At the rev-vdW-DF2 level, HCl adsorbed on Si-terminated PtSi(011) (axes b < a < c) precovered with 10.1 Si per nm² (1.58 nm² cell) shows an adsorbate Cl–H bond length of 1.35 Å.

At the rev-vdW-DF2 level, HCl(ads) on (Al,Co)-terminated CoAl(110) with H preadsorbed at 6.6 nm⁻² (slab cell with a surface area of 0.91 nm²) shows an adsorbate Cl–H bond length of 1.33 Å.